Calculated properties

We ran DFT-r2SCAN on TlCs₂Sb in Imm2, No. 44 and found that its reciprocal of the direction-averaged inverse hole effective mass is 1.010 m₀.